First-principles data

According to PBEsol on r2SCAN geometries, vacancy-mediated migration of palladium in Ti2AlN (P63/mmc, No. 194) (substitutional on the Al site, paired with V_Al) (remark: the same calculation in r2SCAN missed its lab check; diffusion in real samples may be far faster) has an equilibrium-vacancy diffusion activation energy with μ_Al set to bulk Al of 4.04 eV.
According to DFT (LDA), (In, Y)-codoped AlN in the rocksalt structure (4.17% and 4.17% of cation sites, respectively) (stress-free, Al44In2Y2N48 SQS supercell, one configuration) (remark: not checked against measurements) has a unit-cell parameter a of 4.090 Å.
At the rev-vdW-DF2 level, the band of the umbrella of CH3 bonded to C (mixed with the wag of CH2 bonded to C and N; 8 modes per cell) at the reacting site after the step O-H* + Hf(NEt2)4 → O-Hf(NEt2)3* + HNEt2 on α-cristobalite SiO2(101) with 4.9 single silanols per nm² (1.6 nm² cell) (remark: not checked against measurements; the product may have lower forms) shows an absolute IR intensity A per cell (E-field perpendicular to the surface) of 16 km/mol.
According to rev-vdW-DF2 on r2SCAN+rVV10 geometries, the reaction Ti-O + HCl → Ti-Cl + H-O of one molecule with one Ti-O bond in amorphous SrTiO3 (mean over 3 typical bonds) (remark: the same calculation in r2SCAN+rVV10 missed its lab check on reaction energies; a learned potential made the glass; the search is unsure in glasses with a metal; at some sites the attacked bond doesn't fully break; at some sites it includes a lasting rearrangement of the glass) has a reaction energy ΔE referenced to the isolated molecule and the bare glass, negative if favorable of 0.29 eV.
At the ωB97X-D3(BJ) level, gaseous ZrCl3(hfac)⁺ (doublet, cation of: trichloro(hexafluoroacetylacetonato)zirconium) shows a q_Hirshfeld(Zr) of 0.78 e, a least positive Hirshfeld charge at a single Cl center of -0.06 e, a highest net charge on an individual chlorine atom from Hirshfeld population analysis of 0.07 e, a total Hirshfeld charge on the hfac ligand of 0.14 e, an integrated spin density on the Zr atom (Hirshfeld partitioning) of 0.00 and a minimum Cl atomic spin population (Hirshfeld) of 0.00.
At the binary-encounter-Bethe (BEB) theory on G0W0 levels//ωB97X-D3(BJ) level, gaseous Sc(OMe) (name: methoxoscandium) (remark: not checked against measurements) shows a peak value of the total electron ionisation cross-section Q_ion of 10.2 Å² and an energy of the electron-impact ionisation cross-section maximum of 64 eV.
At the rev-vdW-DF2 on r2SCAN+rVV10 geometries level, a single N atom on freestanding graphene with a pore formed by removing one C₆ ring and replacing the 6 edge atoms with O (at the deepest site) (remark: bonds of the sheet break open; new bonds form within the sheet) shows a net spin magnetic moment μ_s of 1 Bohr magnetons.
According to transition-state theory on ωB97M-V//r2SCAN+rVV10, the reaction SiH2Cl* + H* → SiH2* + HCl(g) (elimination from an adsorbed fragment; the group's Cl leaves with the other site's H, and its Si atom bonds to that site) at the two atoms of one dimer (Si-SiH2Cl and Si-H) on 3C-SiC(001)-2×1 with H on all other surface sites (1.52 nm² slab cell) (remark: not checked against measurements; a higher saddle may lie on the way; other bonds change too) has a log10 k (k in s⁻¹) at 1100 °C of 2.7, a log10 k (k in s⁻¹) at 1350 °C of 4.4 and a log10 k (k in s⁻¹) at 1600 °C of 5.7.